crystal & case & method & remark & result \\
\hline
beta-silicon carbide & Ni dopant on a Si site (Ni_{Si}), charge state +2, free-carrier scattering neglected, defect concentration 1 × 10²⁰ cm⁻³ & r2SCAN + T-matrix and Boltzmann transport & this method missed its lab check on dopants that give free carriers; the defect's scattering is probably a little low & avg. phonon-defect scattering rate (ΔIFC only, f = 2 THz) 0.15 ns⁻¹; avg. phonon-defect scattering rate (ΔIFC only, f = 3 THz) 0.80 ns⁻¹; avg. phonon-defect scattering rate (ΔIFC only, f = 4 THz) 2.5 ns⁻¹; avg. phonon-defect scattering rate (ΔIFC only, f = 6 THz) 11 ns⁻¹; avg. phonon-defect scattering rate (ΔIFC only, f = 8 THz) 65 ns⁻¹; avg. phonon-defect scattering rate (ΔIFC only, f = 12 THz) 67 ns⁻¹ \\
monoclinic gallium oxide & Li at an interstitial site (Li_{i}), charge state +1, free-carrier scattering neglected, defect concentration 1 × 10²⁰ cm⁻³ & HSE06 (partly with r2SCAN force constants) + T-matrix and Boltzmann transport & the same calculation in r2SCAN missed its lab check on dopants that give free carriers; the defect's scattering is probably a little low; the longest shear waves are probably too slow & avg. phonon-defect scattering rate (ΔIFC only, f = 1 THz) 0.22 ns⁻¹ \\